DFT results

HSE06 + SOC gives electron transport in O4PbZr (space group I4_1md) a (PF/τ)_max (300 K) of 2.3 ×10¹⁰ W/(m K² s), a (PF/τ)_max (600 K) of 6.2 ×10¹⁰ W/(m K² s) and a (PF/τ)_max (900 K) of 11 ×10¹⁰ W/(m K² s).
r2SCAN + SOC gives electron transport in ordered Mg0.75Zn0.25O (space group Pmmm) a (PF/τ)_max (300 K) of 2.4 ×10¹⁰ W/(m K² s), a (PF/τ)_max (600 K) of 6.7 ×10¹⁰ W/(m K² s) and a (PF/τ)_max (900 K) of 12 ×10¹⁰ W/(m K² s).
r2SCAN + SOC predicts that electrons in ZrRhSb (space group F-43m) (remark: The undoped crystal's own electrons and holes change the coefficient by 10 μV/K or more up to 10¹⁸ per cm³ at 900 K, and the second set's often at heavier doping and lower temperature too. Those values hang on the gap, and on giving electrons and holes the same relaxation time. HSE06 gives these bands a gap of 1.49 eV) has a (PF/τ)_max (300 K) of 19 ×10¹⁰ W/(m K² s), a (PF/τ)_max (600 K) of 57 ×10¹⁰ W/(m K² s) and a (PF/τ)_max (900 K) of 95 ×10¹⁰ W/(m K² s).
r2SCAN + SOC gives electrons in TiS3 (space group P21/m) (remark: The undoped crystal's own electrons and holes change the coefficient by 10 μV/K or more up to 10¹⁹ per cm³ at 600 K and up to 10¹⁹ at 900 K, and the second set's often at heavier doping and lower temperature too. Those values, of which some even have their sign reversed, hang on the gap, and on giving electrons and holes the same relaxation time. r2SCAN usually makes a gap too narrow. HSE06 gives these bands a gap of 1.08 eV) a (PF/τ)_max (300 K) of 6.1 ×10¹⁰ W/(m K² s), a (PF/τ)_max (600 K) of 16 ×10¹⁰ W/(m K² s) and a (PF/τ)_max (900 K) of 28 ×10¹⁰ W/(m K² s).
HSE06 + SOC gives electron transport in antiferroelectric O3PbZr a (PF/τ)_max (300 K) of 4.8 ×10¹⁰ W/(m K² s), a (PF/τ)_max (600 K) of 14 ×10¹⁰ W/(m K² s) and a (PF/τ)_max (900 K) of 23 ×10¹⁰ W/(m K² s).
HSE06 + SOC gives electron transport in BaIn2S2Se2 (space group Cccm) a (S²σ/τ)_max at T = 300 K subject to abs(S) ≥ 100 μV/K of 2.8 ×10¹⁰ W/(m K² s).
r2SCAN + SOC predicts that electron transport in BiF6La (space group Amm2) has a (PF/τ)_max (300 K) of 6.8 ×10¹⁰ W/(m K² s), a (PF/τ)_max (600 K) of 16 ×10¹⁰ W/(m K² s) and a (PF/τ)_max (900 K) of 25 ×10¹⁰ W/(m K² s).
HSE06 + SOC gives electron transport in N2NiSe2 (space group C2/m) a (PF/τ)_max (300 K) of 60 ×10¹⁰ W/(m K² s), a (PF/τ)_max (600 K) of 120 ×10¹⁰ W/(m K² s) and a (PF/τ)_max (900 K) of 150 ×10¹⁰ W/(m K² s).
HSE06 + SOC gives electron transport in O3PdSe (space group C2/m) a (PF/τ)_max (300 K) of 7.7 ×10¹⁰ W/(m K² s), a (PF/τ)_max (600 K) of 17 ×10¹⁰ W/(m K² s) and a (PF/τ)_max (900 K) of 25 ×10¹⁰ W/(m K² s).
r2SCAN + SOC gives electron transport in BiCaLaO6Sr (space group Pc) a (PF/τ)_max (300 K) of 6.6 ×10¹⁰ W/(m K² s), a (PF/τ)_max (600 K) of 19 ×10¹⁰ W/(m K² s) and a (PF/τ)_max (900 K) of 25 ×10¹⁰ W/(m K² s).
HSE06 + SOC predicts that electron transport in kesterite Ag2SnTe4Zn has a (PF/τ)_max (300 K) of 4.3 ×10¹⁰ W/(m K² s), a (PF/τ)_max (600 K) of 12 ×10¹⁰ W/(m K² s) and a (PF/τ)_max (900 K) of 21 ×10¹⁰ W/(m K² s).
HSE06 + SOC predicts that holes in the valence band of AlNa3P2 (space group Ibam) has a (PF/τ)_max (300 K) of 23 ×10¹⁰ W/(m K² s), a (PF/τ)_max (600 K) of 50 ×10¹⁰ W/(m K² s) and a (PF/τ)_max (900 K) of 61 ×10¹⁰ W/(m K² s).